First-principles data

amorphous phase of In-Ga-Zn-O with 1:3:2 cation stoichiometry, Ga atom (bonded to 4 O; 3.72 Å from the defect) at an O vacancy (charge +2; the missing O was bonded to 1 In, 1 Ga and 2 Zn; nearest metals Ga at 1.9 Å, Zn at 2.3 Å, Zn at 2.3 Å, In at 2.8 Å and Zn at 3.4 Å) by LAK on r2SCAN geometries (remark: such values missed their lab check; a learned potential made the glass) => quadrupole coupling C_Q of ⁷¹Ga 6.9 MHz
H_i in a-In-Ga-Zn-O (In:Ga:Zn = 1:1:2), mean of the values at the individual sites by HSE06 (relaxed in HSE06) + transition-state theory with r2SCAN prefactors (remark: a learned potential made the glass; not checked against measurements; leaves out hops that are too fast for the theory, which lowers the mean) => log10 of the lowest-barrier hop's rate per second (charge +1, the proton moves to another O, at 400 °C) 8.1
cubic yttrium oxide, missing oxygen atom adjacent to substitutional silicon on the yttrium site (V_{O}–Si_{Y}), charge +2, spin 1/2, on the Y site with 6 O at a mean 2.28 Å, about C1 symmetry, nucleus: Y with 5 O at 2.19 to 2.46 Å, with the most spin by HSE06 (remark: hardly checked against measurements for such a metal; the orbital term is left out, and may be large; the isotropic part lacks core polarization) => isotropic ⁸⁹Y hyperfine coupling a -84.0 MHz, axial ⁸⁹Y hyperfine coupling b (A∥ = a + 2b) -6.03 MHz
Ge(001) with an overlayer of GeO2, Ge atom (bonded to 1 F at 1.73 Å, 1 O at 1.74 Å and 2 Ge at 2.43 to 2.47 Å; bonded to the added F; 0.9 Å into the Ge from the interface) at a Ge dangling bond (backed by two Ge and one O) with added F (charge 0; 0.1 Å into the Ge from the interface) in a stack by PBEsol ΔSCF on HSE06 geometries (remark: atoms' shifts narrowly missed their lab check; one small model of the interface) => core-level Ge 2p binding-energy shift (relative to the mean line inside the Ge without the defect) 0.78 eV, initial-state part of the Ge 2p shift (relative to the mean line inside the Ge without the defect) 0.12 eV, final-state (screening) part of the Ge 2p shift (relative to the mean line inside the Ge without the defect) 0.66 eV
the aqueous equilibrium [VO(C2H5NO2)(OH)2(H2O)2]⁺ + C2H5NO2 ⇌ [VO2(C2H5NO2)2(H2O)]⁺ + 2 H2O, ligand, in any protonation state: glycinate by ωB97M-V/SMD//B3LYP-D4 with no outer waters (remark: not checked against measurements, and ωB97M-V/SMD's mean absolute error on binding constants is 9.3 log units) => log10 of the equilibrium constant at 25 °C 5.1, standard Gibbs energy of reaction at 25 °C -29.2 kJ/mol
GaAs (gallium arsenide) (No. 216), ordered alloy with Sn substituting for 1 of 8 Ga atoms, cell formula Ga7SnAs8, SG F-43m, charge 0, tensile axis [111], other σij = 0 by r2SCAN => transverse strain (along [1-10], at 15% tensile strain) -2.3 %, transverse strain (along [1-10], at 16.4% tensile strain) -2.4 %, transverse strain (along [1-10], at 17.5% tensile strain) -2.4 %, transverse strain (along [1-10], at 18.1% tensile strain) -2.4 %, transverse strain (along [1-10], at 18.8% tensile strain) -2.4 %, transverse strain (along [1-10], at 20% tensile strain) -2.4 %
OsAl (No. 221), randomly distributed substitutional Os on Al sites, starting from ferromagnetic order, with defects on 12% of aluminum positions, or 6.1 out of 100 sites in the crystal by PBEsol (remark: some moments ended antiparallel, which may not be the lowest order; relaxed without spin) => mean size of an atom's magnetic moment 0.02 μB, largest size of an atom's magnetic moment 0.98 μB
zinc-blende GeSi, gold interstitial (Au_{i}), modeled as ordered, q = +1 defects at 1E20/cm³, no phonon scattering by electrons or holes by r2SCAN + T-matrix and Boltzmann transport (remark: this method missed its lab check on dopants that give free carriers; the real, disordered material conducts heat much less well; rough, as an atom is too loosely held to be harmonic) => mean phonon-defect scattering rate (0.5 THz) 0.11 ns⁻¹, mean phonon-defect scattering rate (1 THz) 120 ns⁻¹, mean phonon-defect scattering rate (1.5 THz) 62 ns⁻¹, mean phonon-defect scattering rate (2 THz) 120 ns⁻¹, mean phonon-defect scattering rate (3 THz) 89 ns⁻¹, mean phonon-defect scattering rate (4 THz) 100 ns⁻¹
zinc-blende AlAs (F-43m), Te on As's site next to a vacancy of Al, in its lowest form at each charge by HSE06 (remark: the spin is unsure; it may have changed its form; not checked against measurements) => change in formation energy at -2% biaxial strain in the (001) plane in the most favourable orientation (charge 0) -93 meV
polar orthorhombic (Pca21) ZrO2 with Nd on 6.25% of the cation sites and compensating vacancies on 1.56% of the O sites, (111)-oriented film at 0% epitaxial strain, biaxial, one Zr30Nd2O63 special quasirandom structure, uniform switching through the Pbcm phase, oxygen ions passing through the cation planes by HSE06 on r2SCAN+rVV10 geometries (remark: 4f levels left out) => computed band gap (at the transition state) 4.81 eV
CH2C* dissociating to CHC* + H* on Al/Cu-terminated θ-CuAl2(101) by RPBE//rev-vdW-DF2 (remark: the surface itself rearranges) => activation barrier from the adsorbed reactant 1.35 eV
Si-doped AlN (P63mc, 2.78% of Al sites substituted, 1.3×10²¹ cm⁻³), neutral dopant array, unrelaxed cell (undoped r2SCAN lattice), site symmetry m, SOC off by HSE06 on r2SCAN geometries (remark: not checked against measurements; another form is close in energy, and other methods may prefer it) => shift of the valence band edge on doping (aligned at the host's cores) -0.028 eV, spectral weight kept by the valence band edge 98 %, share of the valence band edge on Si 0.3 %, spin splitting of the valence band edge (minority minus majority) 0.011 eV, shift of the conduction band edge on doping (aligned at the host's cores) -0.017 eV, spectral weight kept by the conduction band edge 79 %
short-circuited CoSi2(001)/Hf0.5Zr0.5O2(001)/CoSi2(001) capacitor with a ferroelectric Pca2_1 film and Si-terminated electrodes, 8 cation planes thick, ordered alloy, fluorite-type CoSi2 strained to fit the film, abrupt single-domain model, polarization counted from cubic fluorite, with 1/2 O removed and 1/2 N added for each outermost cation at its top interface, polarized toward the top interface by RPBE on r2SCAN+rVV10 geometries (remark: the same calculation in HSE06 missed its lab check; the electrode is strained by up to 5.1%) => electron barrier (interface that the polarization points away from) 1.42 eV, electron barrier (interface that the polarization points toward) 1.85 eV, hole barrier (interface that the polarization points away from) 2.71 eV, hole barrier (interface that the polarization points toward) 2.29 eV
corundum (alumina), substitutional molybdenum on the aluminum site (Mo_{Al}), charge 0, spin 3/2, about C3 symmetry, nucleus: Al with 6 O at 1.84 to 1.98 Å, 3.53 Å from the atom with the most spin, mean of 3 alike by HSE06 (remark: the isotropic part lacks core polarization) => isotropic ²⁷Al hyperfine coupling a 4.23 MHz, axial ²⁷Al hyperfine coupling b (A∥ = a + 2b) 0.61 MHz
NiAl (nickel monoaluminide) (No. 221), randomly distributed substitutional Nb on Al sites, starting from ferromagnetic order, with defects on 6% of aluminum positions, or 2.8 out of 100 sites in the crystal by PBEsol => density of states at the Fermi level 0.42 states/(eV atom)
surface dissociation step CH3CNHCH3* + * → CH3CNHCH2* + H* on Co/Si-terminated CoSi2(110) by optB88-vdW//rev-vdW-DF2 (remark: the same calculation in rev-vdW-DF2 missed its lab check) => activation barrier from the adsorbed reactant 0.95 eV
amorphous phase of In-Ga-Zn-O with 5:1:6 cation stoichiometry, O atom (neighbours Zn at 2.00 Å (which has 4 O), Zn at 2.06 Å (5 O), Zn at 2.06 Å (4 O), In at 2.14 Å (5 O); 3.92 Å from the defect) at an O vacancy holding one H (charge +1; as H on metal; the missing O was bonded to 1 In and 2 Zn; nearest metals Zn at 1.9 Å, Zn at 2.0 Å, In at 2.3 Å, Zn at 2.8 Å and Zn at 3.1 Å) by LAK ΔSCF on r2SCAN geometries (remark: not checked against measurements; a learned potential made the glass; includes a lasting rearrangement of the glass; without the cell's charged background, about 0.2 eV higher per unit of positive charge) => core-level O 1s binding-energy shift (relative to its element's mean in the defect-free film) -0.54 eV
CuInP2S6-type CuAlP2Se6 monolayer, polarization up, relaxed from polar initial positions by r2SCAN+rVV10 (remark: another form is lower than the polar one) => lattice constant 6.293 Å
BSG (Si30B8O72, B:Si = 4:15), one triplet O2 molecule, energetically preferred site in one glass model, centered 3.15 Å from the nearest atom of the unperturbed network, closest approach O–O at 3.07 Å by rev-vdW-DF2 on r2SCAN+rVV10 geometries (remark: not checked against measurements; the glass is a bond-switching model; the search can miss sites where the gas takes an electron or reacts) => solution energy (from the free gas, negative if bound) -0.27 eV
CdI2-type hafnium disulfide, iron interstitial (Fe_{i}) by r2SCAN+rVV10 (remark: a lower state may be missing) => local moment on the Fe atom (charge +1, in its PAW sphere) 3.08 μB, local moment on the Fe atom (charge 0, in its PAW sphere) 2.54 μB
Al(CH3)3 on Mo(321) with 6.3 preadsorbed Br atoms per nm², surface cell area 1.11 nm² by rev-vdW-DF2 (remark: an adsorbed state may be short-lived) => net Bader charge on the adsorbate 0.02 e, work function change on adsorption -0.22 eV, highest harmonic wavenumber of the adsorbate 3048 cm-1
threefold-coordinated As atom (two Ga neighbors, one Al neighbor, one dangling bond) near the Al2O3/As-terminated GaAs(001) interface, 1.0 Å into the GaAs from interface 2, the lower As-terminated (001) face of GaAs against Al2O3, total charge 0, reaction: As-H + H2O → As-OH + H2 by r2SCAN (remark: one path at one site in one model; more than one step, with one saddle converged; not checked against measurements) => energy of the transition state relative to the neutral passivated site alone and H2O in the gas 2.58 eV
amorphous phase of In-Ga-Zn-O with 3:1:1 cation stoichiometry, O atom (neighbours Ga at 1.89 Å (which has 4 O), Zn at 2.03 Å (4 O), In at 2.23 Å (5 O), In at 2.39 Å (6 O)), melt-quench model no. 5, without defects by r2SCAN (remark: not checked against measurements; a learned potential made the glass) => initial-state O 1s binding-energy shift (relative to its element's mean in the defect-free film) 0.20 eV
B-tantalum pentoxide, substitutional titanium on the tantalum site (Ti_{Ta}), atoms exchanged with reservoirs of the pure elements by HSE06 (remark: a hybrid suits this metal reservoir poorly; not checked against measurements) => formation energy with Fermi level at valence band top (charge +1) 0.96 eV